Calculated properties

We ran HSE on the Mg<sub>Si</sub>-Cl<sub>C</sub> complex in 4H-CSi (4H polytype, charge 0, spin 1/2, on the hexagonal site of C and the quasi-cubic site of Si, about C1 symmetry, nucleus: Si with 4 C at 1.88 to 1.89 Å and 1 Si at 2.61 Å, 2.61 Å from the atom with the most spin) (remark: the isotropic part lacks core polarization) and found that its ²⁹Si principal hyperfine coupling constant (smallest in magnitude) is -28.4 MHz, its median-magnitude eigenvalue of A(²⁹Si) is -28.6 MHz and its ²⁹Si HF tensor principal value A<sub>ii</sub> (largest in magnitude) is -32.7 MHz.
When interstitial H near the interface of Al2O3 on Al0.25Ga0.75N(0001) (5.1 Å into the amorphous Al2O3 from interface 1, the Ga face, (0001), of Al0.25Ga0.75N against Al2O3, bonded to 1 O at charge +1, bonded to 2 Al at charge -1) is calculated with HSE (remark: one site in one model; one charge is only metastable; the H stays a proton, with its electrons on the stack's own atoms; this method missed its lab check), the (+1/0) charge transition level above the VBM of Al<sub>0.25</sub>Ga<sub>0.75</sub>N is 4.95 eV, the E<sub>CBM</sub>(Al<sub>0.25</sub>Ga<sub>0.75</sub>N) − ε(+1/0) is -1.23 eV, the defect level (+1/0) above E<sub>V</sub> of a-Al<sub>2</sub>O<sub>3</sub> is 5.57 eV and the trap level (+1/0) below E<sub>C</sub> of a-Al<sub>2</sub>O<sub>3</sub> is -0.14 eV.
We ran r²SCAN molecular dynamics on the F primary knock-on atom (PKA) in AlF<sub>3</sub> (α-AlF3 structure, bonded to 2 Al, 176-atom cell at 0 K, kicked about 3° off [10-10], 49° from pointing at a bonded neighbour, on a line that passes 0.3 Å from the F atom 5.0 Å ahead, one trajectory after a recoil of 29.7 eV) and found that its E<sub>kin</sub> of the PKA at 3.24 fs is 27.74 eV, its E<sub>kin</sub> of the PKA at 4.55 fs is 25.70 eV, its E<sub>kin</sub> of the PKA at 6.56 fs is 21.18 eV, its E<sub>kin</sub> of the PKA at 9.47 fs is 12.40 eV, its E<sub>kin</sub> of the PKA at 14.13 fs is 7.01 eV and its E<sub>kin</sub> of the PKA at 20.36 fs is 5.28 eV.
When Br trapped at a vacancy of Al in Al3Sc in Pm-3m (Br next to 4 Sc and 8 Al) is calculated with r²SCAN (remark: rough, from a coarse k-mesh), the relaxation volume is 12.4 Å^3.